DFT results

crystal & symmetry & system & method & conduction band minimum below the vacuum level [eV] \\
\hline
Al3PAs2 & C2 & (100) surface, 5.9 Å film & LDA & 5.26 \\